| Compound | Symmetry | Case | Method | Zinc-67 nuclear quadrupole coupling constant (NQCC) [MHz] | EFG asymmetry parameter η | ∫(ρ↑ − ρ↓) dV over the atom's Voronoi cell [electrons] | s-projected spin magnetization within the atom's PAW sphere [electrons] | N$_p$↑ − N$_p$↓ in the atom's PAW sphere [electrons] |
|---|---|---|---|---|---|---|---|---|
| wurtzite ZnO | P63mc | Cr on Zn's site, charge +1, spin 3/2, about Cs symmetry, nucleus: Zn with 4 O at 1.96 to 2.04 Å, 3.28 Å from the atom with the most spin, mean of 3 alike | HSE06 | 11.0 | 0.28 | 0.003 | 0.002 | 0.001 |